Simulation summary

formula  space group  method  plasma frequency [eV]  rms Fermi velocity [×10⁵ m/s]  resistivity times mean free path [×10⁻¹⁶ Ω m²]  lowest plasma frequency [eV]  highest plasma frequency [eV]  resistivity times mean free path along best axis [×10⁻¹⁶ Ω m²]
yttrium scandium selenide Y2ScSe3  Immm, No. 71  r2SCAN  5.56  6.95  11.7  5.08  5.95  10.5
magnesium silver antimonide MgAgSb  Pnma, No. 62  r2SCAN  1.83  6.49  98.1  1.50  2.34  59.8
Sc3WRu4 intermetallic  R-3m, No. 166  r2SCAN  4.76  7.46  16.7  4.72  4.85  16.6
Y6Ru5Rh intermetallic  Immm, No. 71  r2SCAN  5.71  6.81  10.7  5.25  6.39  8.68
Fe2RhIr6  P-1  r2SCAN  2.65  2.02  15.4  2.48  2.80  14.1
magnesium tin antimonide MgSnSb  Cm, No. 8  r2SCAN+rVV10  0.62  3.79  516  0.36  0.80  309
Fe2AsTe3  Pm, No. 6  r2SCAN  1.85  3.89  58.5  1.29  2.30  40.4
La2NiPt intermetallic  Amm2, No. 38  r2SCAN  4.92  5.45  11.5  3.99  5.66  8.77
YNi4Zn8 intermetallic  I4/mmm, No. 139  r2SCAN  5.08  5.38  10.7  4.10  5.51  9.39
YFe6Sn6 intermetallic  P6/mmm, No. 191  r2SCAN  2.40  2.98  27.3  2.25  2.67  25.9
V5RuGa2 intermetallic  P-4m2, No. 115  r2SCAN  2.76  1.87  13.5  2.06  3.05  11.7
TiNbGe2As2  P4mm, No. 99  r2SCAN  3.33  4.97  23.5  1.90  3.85  18.0
rubidium thallium bromide Rb2Tl2Br5  Ima2, No. 46  r2SCAN+rVV10  1.76  6.34  102  0.63  2.22  67.1
La2Au4ZnSn intermetallic  P-3m1, No. 164  r2SCAN  4.25  4.63  14.6  3.57  4.55  13.3
orthorhombic OsB2  Pmmn, No. 59  r2SCAN  4.62  6.37  15.5  4.28  5.05  12.7
lanthanum tin sulfide LaSnS  P4/nmm, No. 129  r2SCAN+rVV10  5.02  7.64  18.3  1.49  6.06  13.1